ScRu6P4 (space group P-6m2), neutral phosphorus vacancy (V(P)) (9-fold site), periodic cell with 33 atoms / HSE06 / density of states within about 0.4 eV of the Fermi level: 0.398 states/eV per atom
Ag3BiSe4 (space group C2/m) / vdW-DF-cx / density of states within about 0.4 eV of the Fermi level: 0.398 states/eV per atom
L12 FePd3, aluminum substituting for iron (Al(Fe)), 12.5% Al substitution / r2SCAN / density of states within about 0.4 eV of the Fermi level: 0.688 states/eV per atom / spin polarisation near the Fermi level: -36.53 % / net spin moment of the cell: 30.98 μB / largest spin moment on one atom: 3.576 μB
Sc6ZnSb2 (space group P-62m), Hf substituting for Sc (12-fold site), 16.7% Hf / revTPSS / density of states within about 0.4 eV of the Fermi level: 1.201 states/eV per atom